Computed values

Task: estimate the ωB97M-V/SMD//B3LYP-D4 result for the aqueous cleavage of the Sn-O bond of Sn(OH)3-OGa(OH)2(H2O) (a cluster model of an oxide of In, Ga, Zn or Sn, such as IGZO or ITO) by HF (3 further explicit waters, etchant at 1 mol/L, a path on which the metal first binds the new group) (remark: this method missed its lab check; the metal has fewer neighbors than in many solids, so may react far more easily than its film; the metal may hold too few waters; ωB97M-V's barriers on metals are below measured ones; forms with a further bridge, which can be much lower, were left out).
Answer: gas-phase electronic component of the free-energy barrier at 25 °C 72.7 kJ mol⁻¹, continuum solvation term of the activation Gibbs energy ΔG‡ at 25 °C -20.3 kJ mol⁻¹, zero-point vibrational energy (ZPVE) contribution to the Gibbs energy of activation at 25 °C -1.3 kJ mol⁻¹, ΔH‡_thermal (25 °C, excl. ZPE) -1.5 kJ mol⁻¹ and ΔG‡ − ΔH‡ at 25 °C (entropic term, −TΔS‡) 2.4 kJ mol⁻¹

Q: What does ωB97M-V/SMD//B3LYP-D4 give for the aqueous cleavage of the Si-N bond of Si(OSi(OH)3)(OH)2-NHSiH3 (a cluster model of nitride with silica on it) by F⁻ with NH4⁺ (3 additional explicit water molecules, 1 M preassociated etchant, associative pathway) (remark: this method missed its lab check; ωB97M-V's Si-N barriers are far below those from measured etch rates)?
A: The gas-phase electronic component of the free-energy barrier at 25 °C is -52.0 kJ mol⁻¹, the continuum solvation term of the activation Gibbs energy ΔG‡ at 25 °C is 0.9 kJ mol⁻¹, the zero-point vibrational energy (ZPVE) contribution to the Gibbs energy of activation at 25 °C is 22.2 kJ mol⁻¹, the ΔH‡_thermal (25 °C, excl. ZPE) is -8.3 kJ mol⁻¹ and the ΔG‡ − ΔH‡ at 25 °C (entropic term, −TΔS‡) is 75.4 kJ mol⁻¹.

Task: estimate the ωB97M-V/SMD//B3LYP-D4 result for B–O bond scission by HF(aq) in the B(OH)₂-OSi(OH)₃ cluster model of borosilicate glass (no extra explicit H2O, [etchant] = 1 M, associative mechanism) (remark: this method missed its lab check).
Answer: gas-phase electronic component of the free-energy barrier at 25 °C 70.4 kJ mol⁻¹, continuum solvation term of the activation Gibbs energy ΔG‡ at 25 °C -0.3 kJ mol⁻¹, zero-point vibrational energy (ZPVE) contribution to the Gibbs energy of activation at 25 °C -0.5 kJ mol⁻¹, ΔH‡_thermal (25 °C, excl. ZPE) -3.5 kJ mol⁻¹ and ΔG‡ − ΔH‡ at 25 °C (entropic term, −TΔS‡) 35.7 kJ mol⁻¹

Q: What does ωB97M-V/SMD//B3LYP-D4 give for the aqueous cleavage of the Si-O bond of SiF3-OSiF3 (a cluster model of SiO2) by water (helped by H3PO4) (3 further explicit waters, etchant at 1 mol/L, associative path) (remark: this method missed its lab check)?
A: The gas-phase electronic component of the free-energy barrier at 25 °C is 4.6 kJ mol⁻¹, the continuum solvation term of the activation Gibbs energy ΔG‡ at 25 °C is -34.9 kJ mol⁻¹, the zero-point vibrational energy (ZPVE) contribution to the Gibbs energy of activation at 25 °C is 3.5 kJ mol⁻¹, the ΔH‡_thermal (25 °C, excl. ZPE) is 2.1 kJ mol⁻¹ and the ΔG‡ − ΔH‡ at 25 °C (entropic term, −TΔS‡) is 54.5 kJ mol⁻¹.